compound	space group	case	method	remark	top optical phonon [cm-1]
MgBeSn2P2As2	P1	+3% biaxial strain in the (001) plane	DFT (PBEsol)	without LO-TO splitting	507
InAl2AsSb2	#156	at the lattice parameters of InGa2AsSb2	MACE-MPA-0 (machine-learned potential)	without LO-TO splitting	295
Zn5Ag	#123	-	MACE-MPA-0 (machine-learned potential)	without LO-TO splitting	138
CaPtGe	Imm2	at 3 GPa	SevenNet-0 (machine-learned potential)	without LO-TO splitting	206